First-principles data

compound & space group & system & method & remark & result \\
\hline
wurtzite indium mononitride & No. 186 & nickel in an interstitial position, with the pure elements as reservoirs & rev-vdW-DF2 with HSE06 band edges & an unsure finite-size correction; a lower state may be missing; not checked against measurements & formation energy ΔEf with the Fermi level at the center of the bandgap 1.36 eV; most stable charge state with the Fermi level at midgap 2 e \\
Si(nPr)(OMe)3 adsorbed on bare Mo(110) & - & coverage 0.65 per nm², intact & r²SCAN+rVV10 & at best metastable, as a reacted form is lower in r2SCAN+rVV10 & Bader net charge on the adsorbed molecule or its fragments -0.14 e; adsorption-induced work function change -1.60 eV \\
Sn on Se's site in free-standing monolayer 1T-SnSe2 & - & - & HSE06 & such sites, shapes and spins missed their lab check & total spin magnetization for charge state +2 0.0 μB; total spin magnetization for charge state +1 1 μB; total spin magnetization for charge state 0 0.0 μB; total spin magnetization for charge state -1 1 μB; total spin magnetization for charge state -2 0.0 μB \\
amorphous SiO2 with 4.1 OH per nm² & - & C atom (in a molecule with no bond to the surface; bonded to O and Ru; one of 2 alike) of intact adsorbed RuCpEt(CO)2, coverage 0.69 per nm² & r²SCAN ΔSCF on r²SCAN+rVV10 geometries & its lab check passed, but had no case like this; one small patch, and a learned potential made the glass; the surface is metastable, as it has a lower form & C 1s core-electron binding energy (CEBE) from the adsorbate-free substrate's vacuum level on a scale anchored to one measured line 292.21 eV \\
atomic H adsorbed on Al-terminated θ-CuAl2(001) precovered with 5.5 Cl per nm² & - & 1.46 nm² cell & rev-vdW-DF2 & - & shortest adsorbate-to-substrate H–Al bond distance 1.67 angstrom \\
dissociative electron capture by gaseous Si2F6 to give SiF3⁻ and SiF3 & - & parent molecule: hexafluorodisilane & B2GP-PLYP-D3(BJ)//ωB97X-D3(BJ) & not checked against measurements & thermochemical onset at 0 K 1.31 eV \\
pseudomorphic Ir/MgO(100) with a clean substrate surface & - & - & rev-vdW-DF2 & the same calculation in r2SCAN+rVV10 missed its lab check on wetting & ΔE per atom for adding monolayer 1 from unstrained bulk metal (< 0 for wetting) 3.35 eV; formation energy per atom of monolayer 2 relative to the unstrained bulk metal -0.28 eV; formation energy per atom of monolayer 3 relative to the unstrained bulk metal 0.23 eV; change in surface energy on adding the first monolayer, relative to the bulk metal 6.09 J m⁻²; per-atom atomization energy of the first adsorbed monolayer, to free atoms and the bare substrate 4.36 eV \\
the reaction CH3N(C)CH3* → CH3N(C)CH2* + H* on Ru(0001) & - & - & harmonic transition-state theory on optB88-vdW//rev-vdW-DF2 & the same calculation in rev-vdW-DF2 missed its lab check on barriers & log10(kf/s⁻¹) at 200 °C 3.9; log10(kf/s⁻¹) at 300 °C 5.4; log10(kf/s⁻¹) at 400 °C 6.4; log10 of the reverse rate constant in s⁻¹ at 300 °C, per site at unit coverages 5.5 \\
β-Ga2O3(010) slab with a fluorinated surface holding 11.6 F per nm² & - & reaction Ga* + 3 F* + 2 CH3COOH(g) → Ga vacancy + GaF(CH3COO)2(g) + 2 HF(g) at a top Ga atom (originally bonded to 3 F and 2 O), 1.37 nm² cell & HSE06-D3(BJ)//r²SCAN+rVV10 & r2SCAN+rVV10 missed its lab check on which materials etch; the surface is metastable, as it has a lower form & net reaction energy per atom removed 3.65 eV \\
low-density a-InGaZnO4 (ρ = 5.53 g/cm³) & - & O atom (bonded to 1 In, 1 Ga and 1 Zn; to 1 In, 1 Ga and 2 Zn without the defect; 2.74 Å from the defect) at an O vacancy holding one H (charge +1; as H on metal; the missing O was bonded to 3 In and 1 Zn; nearest metals In at 1.8 Å, In at 2.5 Å, In at 2.8 Å, In at 2.9 Å and Zn at 3.0 Å) & LAK on r²SCAN geometries & such values missed their lab check; a learned potential made the glass; the sign means little, as η is near 1 & C_Q (e²qQ/h) of ¹⁷O 4.10 MHz \\
bare TiN(100) & - & C atom (bonded to 2 H and 2 C) of intact adsorbed Si(nPr)Cl3, coverage 0.86 per nm² & r²SCAN ΔSCF on r²SCAN+rVV10 geometries & its lab check passed, but had no case like this; at best metastable, as a reacted form is lower; a bond of the surface opens; the hole is probably overscreened in this small cell & binding energy of the C 1s photoemission line (zero at the Fermi level, calibrated using one measured line) 285.91 eV \\
hydroxylated m-HfO2(-111) (2.3 terminal and 2.3 bridging OH nm⁻²) after exchange of 0.8 OH nm⁻² for Br & - & 1.31 nm² cell & r²SCAN+rVV10 & - & broken back-bond count per simulation cell 0.0 \\
clean Si(001)-2×1, strained by +3.0% in its plane & - & reaction SiH3CH3(g) → SiH2CH3* + H* (dissociative adsorption) at the two atoms of one dimer (bare Si and bare Si), 2.51 nm² cell & r²SCAN+rVV10 & - & d(Si–Si) at the TS (bond formed) 2.86 angstrom; R(H-Si) in the transition-state geometry, new bond 1.60 angstrom; R(Si-H) in the transition-state geometry, bond broken 1.72 angstrom; lower bound on the imaginary frequency of the transition state 133 1/cm \\
O-for-N substitution in the TiN(001)/a-Al2O3/TiN(001) stack (excess O: 5.2 nm⁻²) & - & 4.3 Å inside the electrode from interface 1, at a site bonded to 6 Ti, 8.6×10¹³ per cm² & LAK & one site in one model; only its sign was checked against measurements & change in electron barrier height, ΔΦB,n (positive = higher EWF) -0.05 eV \\
ZrO2 (T phase, P42/nmc symmetry) & - & clamped to the polar phase's (111) plane at +2% biaxial strain, in its own lowest orientation & HSE06 on r²SCAN+rVV10 geometries & not checked against measurements & calculated bandgap energy 5.68 eV \\
Ge(100)-(2×1), with one OH and one H on each dimer, and every OH on the same side of the row & - & Cl atom (in ClMoO2; bonded to Mo) of the adsorbed product of the step O-H* + MoO2Cl2 → O-MoO2Cl* + HCl, coverage 0.78 per nm² & r²SCAN ΔSCF on r²SCAN+rVV10 geometries & not checked against measurements; the product may have lower forms & Cl 2p3/2 XPS shift due to initial-state effects, relative to Mo-bound Cl in MoO2Cl2 vapor -1.28 eV \\
GaN (wurtzite), Li content 12.5% and Nb content 12.5% of cation sites & - & stress-free, one quasi-random Ga36Li6Nb6N48 cell, uniform polarization reversal through the layered hexagonal structure & HSE06 on r²SCAN+rVV10 geometries & not checked against measurements & polarisation switching barrier 210.9 meV per formula unit \\
reaction of IrCl(CO)3 with N2H4 to form Ir(NH2NH)(CO)3 and HCl in the gas phase & - & - & collision-limit rate theory on PBE0-D3(BJ)//ωB97X-D3(BJ) & the same calculation in ωB97M-V missed its lab check on rates; no saddle was found, and the real rate may be far lower & decadic logarithm of an upper limit on the reaction rate constant in cm³ per molecule per second at 100 °C in the high-pressure limit -21.1; decadic logarithm of an upper limit on the reaction rate constant in cm³ per molecule per second at 200 °C in the high-pressure limit -18.7; decadic logarithm of an upper limit on the reaction rate constant in cm³ per molecule per second at 300 °C in the high-pressure limit -17.1; decadic logarithm of an upper limit on the reaction rate constant in cm³ per molecule per second at 400 °C in the high-pressure limit -16.0 \\
a-In–Ga–Zn–O with cation ratio In:Ga:Zn = 10:1:1 & - & O atom (bonded to 3 In and 1 Ga at 1.89 to 2.22 Å), defect-free, quenched sample 1 & r2SCAN & such values missed their lab check; a learned potential made the glass & C_Q (e²qQ/h) of ¹⁷O -1.80 MHz; EFG asymmetry parameter η 0.67 \\
gaseous W(CO)(NO) & - & name: carbonyl(nitrosyl)tungsten & ωB97M-V//ωB97X-D3(BJ) & not checked against measurements; a ground state's spin is unsure; spin-contaminated & adiabatic ionization energy 7.20 eV \\
a-In–Ga–Zn–O with cation ratio In:Ga:Zn = 1:1:2 & - & O atom (bonded to 1 In, 1 Ga and 2 Zn; 3.73 Å from the defect) at interstitial H (charge -1; as H on metal; nearest metals Zn at 1.7 Å, Zn at 1.7 Å, Ga at 2.5 Å, Zn at 3.0 Å and Ga at 3.2 Å) & HSE06 on r²SCAN geometries & such values missed their lab check; a learned potential made the glass; usually not the lowest form at this charge; the sign means little, as η is near 1 & C_Q (e²qQ/h) of ¹⁷O 4.42 MHz \\
H/Si0.5Ge0.5(100)-(2×1) at a coverage of one H on each dimer atom & - & etch step (*Ge)2(*GeH)Si(OH) + H2O(g) → (*Ge)2Si(OH)2 + *GeH2 (H2O breaking the Si-Ge dimer bond), at the Si that starts bonded to O at 1.66, Ge at 2.39, Ge at 2.39 and Ge at 2.46 Å, whose 2.46 Å bond breaks, 1.22 nm² cell & transition-state theory on rev-vdW-DF2//r²SCAN+rVV10 & r2SCAN+rVV10 missed its lab check on barriers; one random arrangement of the alloy & log10 of the reaction rate per free site in s⁻¹ from the gas phase at 1 Torr and 25 °C -10.3; log10 of the reaction rate per free site in s⁻¹ from the gas phase at 1 Torr and 250 °C -4.9; log10 of the reaction rate per free site in s⁻¹ from the gas phase at 1 Torr and 600 °C -2.0; common logarithm of the rate coefficient in s⁻¹ for crossing the barrier from the adsorbed state at 25 °C -6.6; common logarithm of the rate coefficient in s⁻¹ for crossing the barrier from the adsorbed state at 250 °C 1.3; common logarithm of the rate coefficient in s⁻¹ for crossing the barrier from the adsorbed state at 600 °C 5.6 \\
CCCHCO(ads) on Cu(111) & - & - & r²SCAN+rVV10//rev-vdW-DF2 & the same calculation in rev-vdW-DF2 missed its lab check & energy of formation from CH4(g), H2O(g) and H2(g) 7.95 eV \\
(0001) face of beta-Si3N4 carrying 6.0 NH2 sites and 6.0 NH sites per nm² & - & gain peak (mostly the antisymmetric deformation of CH3 bonded to N) in the infrared difference spectrum (after less before, reacting groups only, field normal to the surface, 20 cm-1 line width) of the step N-H* + SiMe2(NMe2)2 → N-SiMe2(NMe2)* + HNMe2, 1.5 nm² cell & r²SCAN+rVV10 & not checked against measurements; the product may have lower forms & IR intensity gained per cell (single-line equivalent at equal height) 14 km/mol \\
hydroxylated wurtzite ZnO(0001), with 5.6 bridging OH per nm² & - & band of the O-H stretch of OH bonded to three Zn (6 modes per cell), 1.1 nm² cell & r²SCAN+rVV10 & not checked against measurements; the slab has an unscreened polarization field & IR intensity per cell with the field normal to the surface 10 km/mol \\
Zr2Be17 & No. 166 & r2SCAN structure & r²SCAN with spin–orbit coupling + Boltzmann transport with a constant mean free path & not checked against measurements & transverse Lorentz-force magnetoresistance Δρ/ρ (mean over three axes, B × MFP = 100 T nm) 3.3 %; transverse Lorentz-force magnetoresistance Δρ/ρ (mean over three axes, B × MFP = 1000 T nm) 67 %; three-axis-averaged longitudinal orbital magnetoresistance at Bλ = 100 T·nm 1.9 %; three-axis-averaged longitudinal orbital magnetoresistance at Bλ = 1000 T·nm 30 % \\
gas-phase dissociative electron attachment e⁻ + MoCl4(NMe2) → MoCl4⁻ + NMe2 & - & - & PBE0-D3(BJ)//ωB97X-D3(BJ) & not checked against measurements & thermochemical onset at 0 K -0.98 eV \\
2-atom Au cluster on a free-standing MoS2 monolayer with 1/16 of the top-layer S atoms removed & - & unreacted with the surface & PBEsol & the same calculation in r2SCAN+rVV10 missed its lab check; only one of the forms has an atom in the vacancy & energy of the heaped or upright form less the flat-lying form -1.93 eV \\
YAG (Y3Al5O12) & Ia-3d & interstitial Ti & r2SCAN & the spin is unsure; a lower state may be missing & number of unpaired spins in charge state +4 0.0; number of unpaired spins in charge state +3 1; number of unpaired spins in charge state +2 2; number of unpaired spins in charge state +1 3; number of unpaired spins in charge state 0 2; m_loc(Ti), q = +3, PAW-sphere projection 0.86 μB \\
HCl adsorbed on H-terminated 4H-SiC(000-1), with one H on each top C atom & - & coverage 1.02 per nm², intact & CCSD(T)-corrected RPA+rSE//r²SCAN+rVV10 & not checked against measurements & adsorption energy E_ads (negative = exothermic) -0.15 eV \\
V (vanadium metal) & No. 229 & diffusion of interstitial nitrogen, under 1 bar of N2, as if the solution stayed dilute and no compound formed & PBEsol + harmonic transition-state theory on rescaled r²SCAN geometries and vibrations & the same calculation in r2SCAN missed its lab check on diffusivities; run without spin, though r2SCAN would give the crystal moments; beyond the dilute limit, so only a formal value & log10 permeability in atoms/(m·s) at 100 °C 41.2; log10 permeability in atoms/(m·s) at 400 °C 30.9; log10 permeability in atoms/(m·s) at 800 °C 26.2 \\
gas-phase electron-impact dissociative ionization e + HfOI2 → HfI2⁺ + O + 2e & - & - & PBE0-D3(BJ)//ωB97X-D3(BJ) & not checked against measurements & thermochemical onset at 0 K 14.49 eV \\